(OH + H)/Si(100)-(2×1) (one pair per dimer, all OH on one side of the row), C atom (in a molecule with no bond to the surface; bonded to H and 2 N; C-N 1.32 to 1.35 Å) of intact adsorbed 1,2,4-triazole, adsorbed at an areal density of 0.85/nm² by HSE06 ΔSCF on r2SCAN+rVV10 geometries (remark: not checked against measurements; the surface is metastable, as it has a lower form) → core-level C 1s binding-energy shift (relative to C bonded to H and 2 N in gaseous triazole, 1.32 and 1.36 Å from its heavy neighbours) -1.09 eV
the reaction (CH3)2NNH2* → CH3N(CH2)NH2* + H* on Rh(111) precovered with 2.5 Me-amd per nm², 1.57 nm² cell, Me-amd: N,N'-dimethylacetamidinate by harmonic transition-state theory on rev-vdW-DF2 (remark: this method missed its lab check on clean surfaces' barriers; may be too fast, as any rise to the separated fragments isn't counted) → log10(k_1/s⁻¹), forward step, T = 200 °C 7.7, log10(k_1/s⁻¹), forward step, T = 300 °C 8.6, log10(k_1/s⁻¹), forward step, T = 400 °C 9.3
clean GaN(10-10), strained by −1.5% in its plane, reaction Ga(CH3)3(g) → Ga(CH3)2* + CH3* (dissociative adsorption; Ga(CH3)2 goes to the N atom and CH3 to the Ga atom) at two bonded surface atoms (bare Ga and bare N), 1.28 nm² cell by r2SCAN+rVV10 → r(Ga-N), bond formed, in the product geometry 1.91 angstrom, r(C-Ga), bond formed, in the product geometry 1.97 angstrom
the gas-phase protolysis Al(C2H5)2(NH2) + NH3 → Al(C2H5)(NH2)2 + C2H6 by PBE0-D3(BJ)//ωB97X-D3(BJ) (remark: the same calculation in ωB97M-V missed its lab check on activation energies) → enthalpy of activation at 298 K (singlet pathway, from separated reactants) 19.8 kJ/mol
alpha-cristobalite SiO2 (101) surface carrying 4.9 × 10¹⁴ single silanols/cm², band of the Mo-Cl stretch of Cl bonded to Mo (one mode per cell) at the reacting site before the step O-MoCl3(OH)* + H2O → O-MoCl2(OH)2* + HCl (earlier: MoCl5 binds at O-H and loses Cl as HCl, then H2O replaces the grafted group's Cl with OH, releasing HCl), slab model with a cell area of 1.6 nm² by rev-vdW-DF2 (remark: such values missed their lab check in r2SCAN+rVV10; less sure, as it couples to atoms that were held) → harmonic vibrational frequency 401 cm^-1
interstitial C at the coincidence interface of Si-terminated NiSi2(111) with O-terminated α-quartz SiO2(0001), lowest-energy interstitial position, area per solute 0.88 nm², commensurate at 7:4 surface cells, twist angle of 19.1°, in-plane strains of 2.4% and 2.4% in SiO2 by r²SCAN (remark: not checked against measurements; an idealized interface, with no sites tried inside the SiO2; the partner has distorted) → ΔE for moving the solute from an interstitial site in bulk NiSi2 to the segregation site (negative = downhill) -2.25 eV
Re atom dissolved interstitially in amorphous ZrB2, largest interstitial voids as initial sites, relaxed, arithmetic mean over sites by r²SCAN (remark: a learned potential made the glass) → Bader charge of Re at the transition state of the easiest hop -0.31 e, Bader atomic volume of Re at the saddle point of the lowest-barrier jump 18.2 Å^3, local magnetic moment of Re at the transition state of the lowest-barrier jump 0 Bohr magnetons, nearest-neighbour distance of Re at the saddle point of the lowest-barrier hop 2.11 angstrom
rutile GeO2 (P42/mnm) with Cl/(Cl+O) = 2.08% (1.5×10²¹ cm⁻³), without spin-orbit coupling, periodic arrangement of neutral dopant atoms, undoped bulk r2SCAN cell dimensions by HSE06 on r2SCAN geometries (remark: this method missed its lab check) → theoretical doping-induced band gap change between the host-like band edges -0.151 eV
structural model 3 of SiO2 on (001)-oriented Si, Si dangling bond (backed by three Si, a centre of the Pb family) with added SH (charge 0; 0.3 Å into the amorphous SiO2 from the interface; nearest its centre are S at 0.8 Å, H at 1.2 Å and Si at 1.5 Å) in a stack by PBEsol on HSE06 geometries (remark: atoms' shifts narrowly missed their lab check; one small model of the interface) → initial-state Si 2p BE with the defect minus that without it, for one atom 1.5 Å from the defect center 0.38 eV, initial-state Si 2p BE with the defect minus that without it, for one atom 2.7 Å from the defect center -0.08 eV, initial-state Si 2p BE with the defect minus that without it, for one atom 3.1 Å from the defect center -0.04 eV, initial-state O 1s BE with the defect minus that without it, for one atom 3.1 Å from the defect center -0.02 eV, defect-induced O 1s core-level binding energy shift (initial-state approximation, mean of 2 atoms at 3.3 Å from the defect centre) 0.03 eV, initial-state Si 2p BE with the defect minus that without it, for one atom 3.5 Å from the defect center 0.06 eV
OH-terminated m-HfO2(001) (7.6 bridging OH nm⁻²), surface O atom (bonded to 2 Hf, and to Hf of the adsorbate; 0.5 Å below the adsorbate-free surface's top heavy atom; one of 3 alike) beside the adsorbed product of the step O-H* + O-HfCl3* → (O)2HfCl2* + HCl (earlier: HfCl4 binds at O-H and loses Cl as HCl), adsorbed at an areal density of 0.95/nm² by r2SCAN+rVV10 (remark: the product may have lower forms) → shortest O-Hf bond distance 2.12 angstrom, largest bond length d(O–Hf) 2.17 angstrom, substrate–adsorbate bond distance d(O–Hf) 2.01 angstrom
amorphous indium gallium oxide with an atomic In:Ga ratio of 3:1, O atom (bonded to 1 In and 2 Ga; 3.20 Å from the defect) at interstitial H (charge +1; as a hydroxyl; nearest metals In at 2.6 Å, In at 2.6 Å, In at 2.6 Å, In at 2.8 Å and In at 3.2 Å) by LAK on r2SCAN geometries (remark: such values missed their lab check; a learned potential made the glass; includes a lasting rearrangement of the glass) → C_Q (e²qQ/h) of ¹⁷O 4.96 MHz
H loss from cyclic CCHCHCHCH* to cyclic CCCHCHCH* and adsorbed H on Al-terminated Ni2Al3(10-11) by rev-vdW-DF2 (remark: not checked against measurements) → reaction energy at infinite separation of the adsorbed species -0.36 eV
wurtzite AlN [P63mc], Y on Al's site next to a vacancy of Al, charge 0, spin 3/2, about Cs symmetry, nucleus: Al with 4 N at 1.87 to 1.89 Å, 1.87 Å from the atom with the most spin, mean of 2 alike by HSE (remark: the isotropic part lacks core polarization) → smallest-magnitude principal component of A(²⁷Al) -8.66 MHz, intermediate-magnitude principal component of A(²⁷Al) -9.70 MHz, largest-magnitude principal component of A(²⁷Al) -9.92 MHz
gas-phase dissociative ionization e⁻ + V(NtBu)F3 → V(NtBu)F2⁺ + F + 2 e⁻ by ωB97M-V//ωB97X-D3(BJ) (remark: not checked against measurements) → thermochemical threshold at 0 K 13.67 eV
a-InGaZnO (In:Ga:Zn = 5:1:6), O atom (bonded to 3 In; to 3 In and 1 Zn without the defect; 2.77 Å from the defect) at an O vacancy holding one H (charge +1; as H on metal; the missing O was bonded to 3 In and 1 Zn; nearest metals Zn at 2.0 Å, In at 2.3 Å, In at 2.4 Å, In at 2.8 Å and In at 2.8 Å) by r²SCAN (remark: not checked against measurements; a learned potential made the glass; without the cell's charged background, about 0.2 eV higher per unit of positive charge; with the core hole its sign may differ) → initial-state chemical shift of the O 1s binding energy from its mean in the defect-free film 0.01 eV, initial-state O 1s core-level shift (CLS) from the same atom's binding energy in the pristine structure -0.01 eV
H_fcc/Ru(0001) at θ_H = 1, N atom (in C16H41HfN4, which has no bond to the surface; bonded to 2 C and Hf; one of 3 alike) of reacted Hf(NEt2)4 (turned into C16H41HfN4 (with H from the slab, with no bond to the surface)), adsorbed at an areal density of 0.63/nm² by PBEsol ΔSCF on r2SCAN+rVV10 geometries (remark: not checked against measurements; other products may be lower; the hole is probably overscreened in this small cell) → core-level N 1s binding-energy shift (relative to N bonded to 2 C and Hf in gaseous Hf(NEt2)4, after adding the adsorbate-free surface's work function) 0.99 eV